First-principles data

With r²SCAN, we obtain for an isolated [2-1-10] nanowire with a diameter of 1.54 nm, made of WC [P-6m2] (52 atoms per repeat, as W26C26, 300 K, current along the wire, by projection on atomic spheres) (remark: magnetic here, unlike the bulk, perhaps spuriously; functionals differ widely on its moments; its moments gain little, and may vanish with more k-points; the k-mesh may miscount a channel) a fraction of the ballistic conductance carried by undercoordinated atoms of 69.0 %.
With r²SCAN, we obtain for an isolated 0.99 nm thick (110) slab of CuAl2 [I4/mcm] (9 atomic layers, both faces Al-terminated and cut 1.35 Å above the next Al layer, with 4.9 H atoms/nm² adsorbed in an ordered layer on the top face, 300 K, current along [001], by projection on atomic spheres) a ballistic conductance projected onto the H adsorbate, normalized to the total of 0.6 %, a ballistic conductance projected onto layer 1 from the top (Al), normalised to the total of 8.0 %, a ballistic conductance projected onto layer 2 from the top (Al), normalised to the total of 4.5 %, a ballistic conductance projected onto layer 3 from the top (Cu), normalised to the total of 23.9 %, a ballistic conductance projected onto layer 4 from the top (Al), normalised to the total of 5.2 % and a ballistic conductance projected onto layer 5 from the top (Al), normalised to the total of 9.3 %.
With r²SCAN, we obtain for an isolated 1.02 nm thick (100) slab of Al3Sc [Pm-3m] (5 atomic layers, both faces Al-terminated, with 6 Cl atoms/nm² adsorbed in an ordered layer on the top face, 300 K, current along [010], by projection on atomic spheres) a ballistic conductance projected onto the Cl adsorbate, normalized to the total of 4.4 %, a ballistic conductance projected onto layer 1 from the top (Al), normalised to the total of 13.6 %, a proportion of the total ballistic conductance G_bal on the Al and Sc atoms of plane 2 from the top of 29.4 %, a ballistic conductance projected onto layer 3 from the top (Al), normalised to the total of 9.6 %, a proportion of the total ballistic conductance G_bal on the Al and Sc atoms of plane 4 from the top of 30.1 % and a ballistic conductance projected onto layer 5 from the top (Al), normalised to the total of 12.9 %.
Calculations on an isolated 2.87 nm thick (100) slab of NiSi2 [Fm-3m] (21 atomic layers, both faces Si-terminated, 300 K, current along [011], by projection on atomic spheres) with r²SCAN yield a ballistic conductance projected onto layer 1 from the top (Si), normalised to the total of 8.6 %, a ballistic conductance projected onto layer 2 from the top (Ni), normalised to the total of 7.3 %, a ballistic conductance projected onto layer 3 from the top (Si), normalised to the total of 2.8 %, a ballistic conductance projected onto layer 4 from the top (Ni), normalised to the total of 5.2 %, a ballistic conductance projected onto layer 5 from the top (Si), normalised to the total of 2.7 % and a ballistic conductance projected onto layer 6 from the top (Ni), normalised to the total of 4.8 %.
With r²SCAN, we obtain for an isolated 0.64 nm thick (001) slab of TiSi2 [Fddd] (with a the shortest axis and c the longest, 3 atomic layers, 300 K, current along [1-10], by projection on atomic spheres) a proportion of the total ballistic conductance G_bal on the Ti and Si atoms of plane 1 from the top of 34.3 %, a proportion of the total ballistic conductance G_bal on the Ti and Si atoms of plane 2 from the top of 23.5 % and a proportion of the total ballistic conductance G_bal on the Ti and Si atoms of plane 3 from the top of 42.1 %.
With r²SCAN, we obtain for an isolated 1.21 nm thick (100) slab of TaAs [I4_1md] (7 atomic layers, 300 K, current along [010], by projection on atomic spheres) (remark: magnetic here, unlike the bulk, perhaps spuriously; functionals differ widely on its moments) a proportion of the total ballistic conductance G_bal on the Ta and As atoms of plane 1 from the top of 17.6 %, a proportion of the total ballistic conductance G_bal on the Ta and As atoms of plane 2 from the top of 13.2 %, a proportion of the total ballistic conductance G_bal on the Ta and As atoms of plane 3 from the top of 14.6 % and a proportion of the total ballistic conductance G_bal on the Ta and As atoms of plane 4 from the top of 9.1 %.
Calculations on an isolated 0.64 nm thick (100) slab of TiN [Fm-3m] (3 atomic layers, with 5.6 F atoms/nm² adsorbed in an ordered layer on the top face, 300 K, current along [011], by projection on atomic spheres) with r²SCAN yield a ballistic conductance projected onto the F adsorbate, normalized to the total of 0.3 %, a proportion of the total ballistic conductance G_bal on the Ti and N atoms of plane 1 from the top of 20.8 %, a proportion of the total ballistic conductance G_bal on the Ti and N atoms of plane 2 from the top of 41.1 % and a proportion of the total ballistic conductance G_bal on the Ti and N atoms of plane 3 from the top of 37.9 %.
With r²SCAN, we obtain for a free-standing 1.31 nm diameter [100] nanowire of Ag [Fm-3m] (32 atoms per repeat, 300 K, current along the wire, by projection on atomic spheres) a fraction of the ballistic conductance carried by undercoordinated atoms of 61.0 %.
Calculations on an isolated 3 nm thick (111) slab of Mo [Im-3m] (33 atomic layers, 300 K, current along [10-1], by projection on atomic spheres) with r²SCAN yield a fraction of the ballistic conductance carried by layer 7 from the top of 2.4 %, a fraction of the ballistic conductance carried by layer 8 from the top of 3.0 %, a fraction of the ballistic conductance carried by layer 9 from the top of 2.7 %, a fraction of the ballistic conductance carried by layer 10 from the top of 3.4 %, a fraction of the ballistic conductance carried by layer 11 from the top of 2.8 % and a fraction of the ballistic conductance carried by layer 12 from the top of 3.2 %.
With r²SCAN, we obtain for an isolated 0.69 nm thick (100) slab of NbAs [I4_1md] (4 atomic layers, 300 K, current along [010], by projection on atomic spheres) (remark: a slightly lower magnetic state may exist) a proportion of the total ballistic conductance G_bal on the Nb and As atoms of plane 1 from the top of 30.0 %, a proportion of the total ballistic conductance G_bal on the Nb and As atoms of plane 2 from the top of 19.9 %, a proportion of the total ballistic conductance G_bal on the Nb and As atoms of plane 3 from the top of 20.0 % and a proportion of the total ballistic conductance G_bal on the Nb and As atoms of plane 4 from the top of 30.1 %.
Calculations on an isolated 2.96 nm thick (110) slab of Al [Fm-3m] (21 atomic layers, 300 K, current along [1-10], by projection on atomic spheres) with r²SCAN yield a fraction of the ballistic conductance carried by layer 1 from the top of 5.3 %, a fraction of the ballistic conductance carried by layer 2 from the top of 4.8 %, a fraction of the ballistic conductance carried by layer 3 from the top of 4.6 %, a fraction of the ballistic conductance carried by layer 4 from the top of 4.7 %, a fraction of the ballistic conductance carried by layer 5 from the top of 4.8 % and a fraction of the ballistic conductance carried by layer 6 from the top of 4.6 %.
With GGA-PBEsol, we obtain for an isolated 1.13 nm thick (111) slab of Pt [Fm-3m] (5 atomic layers, 300 K, current along [10-1], by projection on atomic spheres) a fraction of the ballistic conductance carried by layer 1 from the top of 19.2 %, a fraction of the ballistic conductance carried by layer 2 from the top of 20.8 % and a fraction of the ballistic conductance carried by layer 3 from the top of 20.1 %.
With r²SCAN, we obtain for an isolated 1.12 nm thick (10-10) slab of MoP [P-6m2] (8 atomic layers, unlike faces with the top one P-terminated, with 9.7 H atoms/nm² adsorbed in an ordered layer on the top face, 300 K, current along [0001], by projection on atomic spheres) a ballistic conductance projected onto layer 6 from the top (Mo), normalised to the total of 14.6 %, a ballistic conductance projected onto layer 7 from the top (P), normalised to the total of 1.9 % and a ballistic conductance projected onto layer 8 from the top (Mo), normalised to the total of 28.2 %.
Calculations on an isolated 3.06 nm thick (110) slab of Au [Fm-3m] (21 atomic layers, 300 K, current along [1-10], by projection on atomic spheres) with r²SCAN yield a fraction of the ballistic conductance carried by layer 7 from the top of 4.8 %, a fraction of the ballistic conductance carried by layer 8 from the top of 4.8 %, a fraction of the ballistic conductance carried by layer 9 from the top of 4.8 %, a fraction of the ballistic conductance carried by layer 10 from the top of 4.8 % and a fraction of the ballistic conductance carried by layer 11 from the top of 4.8 %.
With r²SCAN, we obtain for a free-standing 2.14 nm diameter [100] nanowire of NiAl [Pm-3m] (88 atoms per repeat, as Al44Ni44, 300 K, current along the wire, by projection on atomic spheres) (remark: the k-mesh may miscount a channel) a fraction of the ballistic conductance carried by undercoordinated atoms of 47.0 %.
With r²SCAN, we obtain for an isolated 1.1 nm thick (100) slab of CoSi [P2_13] (20 atomic layers, both faces Co/Si-terminated and cut 0.87 Å above the next Co/Si layer, 300 K, current along the more conductive in-plane <100> axis, by projection on atomic spheres) (remark: magnetic here, unlike the bulk, perhaps spuriously; functionals differ widely on its moments) a ballistic conductance projected onto layer 1 from the top (Co), normalised to the total of 6.8 %, a ballistic conductance projected onto layer 2 from the top (Si), normalised to the total of 1.2 %, a ballistic conductance projected onto layer 3 from the top (Si), normalised to the total of 1.7 %, a ballistic conductance projected onto layer 4 from the top (Co), normalised to the total of 12.9 %, a ballistic conductance projected onto layer 5 from the top (Co), normalised to the total of 6.1 % and a ballistic conductance projected onto layer 6 from the top (Si), normalised to the total of 0.4 %.